DFT results

We ran revPBE+D3 on tetragonal La5Si3 [I4/mcm] and found that its μ_spin(La) is 0.00 μB.
We ran rVV10 on C15 Ru2La and found that its μ_spin(La) is 0.00 μB and its μ_spin(Ru) is 0.00 μB.